DFT results

OH-terminated amorphous SiO$_2$ (4.1 OH nm⁻²), MoF6 adsorbed on a full inhibitor layer of ethanol (bound by EtOH + OH* → C2H5O* + H2O; 3.4 per nm²), cell footprint 1.45 nm², gas pressure set to 10 Pa; transition-state theory on r2SCAN+rVV10 (remark: not checked against measurements; one patch of a glass that a learned potential made; the slab has a lower form; with estimated vibrations); log₁₀ of the equilibrium fractional surface coverage of the undissociated molecule at 400 °C, reactions excluded: -9.1